Formula & Space group & Method & Remark & Energy of mixing ΔE$_{mix}$ (reference states: Mn$_{3}$PtNi$_{4}$ and Fe$_{3}$PtNi$_{4}$, both in space group Cmmm) [meV per atom] \\
\hline
MnFe$_{2}$PtNi$_{4}$ & Amm2 & WC & doubtful: it includes the strain energy of another functional's geometry & 15.95 \\